Simulation summary

Compound & Space group & System & Theory & Remark & Result & experiment \\
\hline
I & P2/c & neutral vacancy (VI) (site 2 of 2), 32 atoms per supercell & HSE06+D3(BJ) & doubtful & theoretical widest gap near the Fermi level 0.446 eV & undoped I (Cmce): band gap = 1.24 eV \\
Ga2SeTe & - & neutral vacancy on the Te sublattice (VTe) in a sheet, 32 atoms per supercell & hybrid DFT (HSE06) & - & theoretical widest gap near the Fermi level 1.597 eV; theoretical gap between filled and empty levels 1.597 eV & - \\
CdHgMg2Se4 & I-42m & substitutional Sb impurity at the Mg site (SbMg), 25% Sb doping & hybrid DFT (HSE06) & - & theoretical gap between filled and empty levels 0.000 eV & - \\
Al3Ba5Ga2Sn & P-6m2 & substitutional Cu impurity at the Ga site (CuGa), 1 out of 6 & DFT (r2SCAN) & - & lattice constant a 6.038 Å; lattice constant c 11.09 Å; mean distance from the doped site to its 3 nearest neighbours 2.451 Å; change in volume per atom 0.625 % & - \\
La3LuO6 & R-3 & neutral O vacancy (site 2 of 2), 40-atom cell, from the pure elements & DFT (PBEsol) & - & formation energy 6.58 eV & - \\
AlAsGa3N3 & Pm & substitutional In impurity at the Ga site (InGa) (site 4 of 6), 1 out of 12 & DFT (r2SCAN) & - & lattice constant a 8.103 Å; lattice constant b 3.359 Å; lattice constant c 8.082 Å; mean distance from the doped site to its 4 nearest neighbours 2.231 Å; change in volume per atom 1.726 % & - \\
Cl2O2Pb2Zn & C2/m & - & TASK & - & hole mass (harmonic mean over directions) 1.101 m_e & - \\
AuNb4 & C2/m & (001) surface plane, 10.8 Å slab & r2SCAN+rVV10 & - & surface energy 2.54 J/m2 & - \\
Cl6CsHgIn & P312 & (11-20) surface plane, 13.5 Å slab & HISS & - & theoretical band gap 4.95 eV & - \\
Ba2Ir3O8 & C2/m & neutral vacancy on the O sublattice (VO) (site 2 of 3), 26-atom simulation cell, with respect to the elemental phases & DFT (r2SCAN) & - & formation energy 3.12 eV & - \\
Mg2Rh & P-62m & Li substituting for Mg (12-fold site), 1 in 18 & BEEF-vdW & - & density of states within about 0.4 eV of the Fermi level 0.354 states/eV per atom & - \\
α-quartz O2Si & - & - & LAK & - & theoretical widest gap near the Fermi level 6.505 eV; theoretical gap between filled and empty levels 6.505 eV & band gap = 8.9 eV (hexagonal, direct) \\
Ag4Zn & C2/m & (110) surface plane, 10.2 Å slab & AM05 & - & surface energy 1.37 J/m2 & - \\
LaSnSbO6 & P312 & (11-20) surface, 10.7 Å film & DFT (r2SCAN) & - & electron affinity 4.20 eV & - \\
CGe6Si & Cm & - & hybrid DFT (HSE06) & doubtful: it includes the strain energy of another functional's geometry & formation energy 0.30 eV/atom & - \\
MnFeCo2 & I-4m2 & neutral Mn vacancy, 32-atom cell & DFT (PBEsol) & doubtful: the cells may be in different spin or electronic states, so their differences needn't come from the stated change & mean outward shift of the defect site's first shell of neighbours -0.033 Å; largest shift of a host atom 0.050 Å & - \\
Se & Pm-3m & substitutional Br atom (BrSe), 1 out of 32 & DFT-LDA & - & density of states within about 0.4 eV of the Fermi level 0.507 states/eV per atom & - \\
A-site-ordered perovskite Cu3LaO12Ru4 & - & substitutional F impurity at the O site (FO), 1 out of 24 & DFT (PBEsol) & - & density of states within about 0.4 eV of the Fermi level 0.768 states/eV per atom & - \\
AuRuTi2 & P4/mmm & (110) surface plane, 8.6 Å slab & BEEF-vdW & - & density of states within about 0.2 eV of the Fermi level 1.014 states/eV per atom & - \\
Ce2Pd2Pb & P4/mbm & - & DFT (r2SCAN) & - & density of states within about 0.2 eV of the Fermi level 2.328 states/eV per atom & - \\
C3GeSi & Imm2 & substitutional B impurity at the C site (BC) (next to 3 C), 1 out of 30 & HSEsol & - & density of states within about 0.4 eV of the Fermi level 0.066 states/eV per atom & - \\
HfInPd2 & P4/mmm & neutral vacancy on the Pd sublattice (VPd), 32 atoms per supercell & DFT (PBEsol) & - & density of states within about 0.4 eV of the Fermi level 0.520 states/eV per atom & - \\
CaCd3O4 & P4/mmm & - & DFT (r2SCAN) & - & density of states within about 0.4 eV of the Fermi level 0.039 states/eV per atom & - \\
IrPZr & P31m & substitutional Ni impurity at the Ir site (NiIr), 1 out of 9 & DFT (PBEsol) & - & density of states within about 0.4 eV of the Fermi level 0.514 states/eV per atom & - \\
Fe5Co & P4/mmm & Cu substituting for Co, 1 in 4 & DFT (r2SCAN) & - & density of states within about 0.4 eV of the Fermi level 0.572 states/eV per atom; spin polarisation near the Fermi level -45.35 %; net spin moment of the cell 57.34 μB; largest spin moment on one atom 2.771 μB & - \\
In6AlP5Sb2 & P1 & Ge substituting for Sb (site 1 of 2), 1 in 4 & SevenNet-l3i5 (machine-learned potential) & - & substitution energy 0.37 eV & - \\
As2TiZr & R3m & (11-20) surface plane, 5.5 Å slab & DFT (r2SCAN) & - & density of states within about 0.2 eV of the Fermi level 0.581 states/eV per atom & - \\
AlIn4P4Sb & Cm & (11-20) surface plane, 4.2 Å slab & DFT (r2SCAN) & - & mean distance to the nearest neighbour 2.465 Å; distance between the film's outermost nuclei 3.379 Å; shortest distance between two atoms 2.291 Å & - \\
IrRuSi2Sr & I-4m2 & substitutional Mo impurity at the Ru site (MoRu), 1 out of 5 & r2SCAN+SOC & - & density of states within about 0.4 eV of the Fermi level 0.415 states/eV per atom & - \\
Cl5CuLi4 & R3m & substitutional Br impurity at the Cl site (BrCl) (site 5 of 5), 20% Br doping & hybrid DFT (HSE06) & - & lattice constant a 3.919 Å; lattice constant c 47.94 Å; mean distance from the doped site to its 4 nearest neighbours 2.468 Å; change in volume per atom 3.788 % & - \\
Pt2Si3 & P63/mmc & Au substituting for Si (4-fold site), 1 in 18 & DFT (r2SCAN) & - & substitution energy 0.98 eV & - \\
In3BP4 & Pmm2 & - & PET-OMAD-S (machine-learned potential) & - & shear modulus (Hill average) 37.47 GPa; Young's modulus (Hill average) 96.55 GPa; highest zone-centre vibration of the computed cell 647.7 cm⁻¹; Poisson's ratio (Hill average) 0.288; longitudinal speed of sound in a polycrystal 5.181 km/s; transverse speed of sound in a polycrystal 2.826 km/s & - \\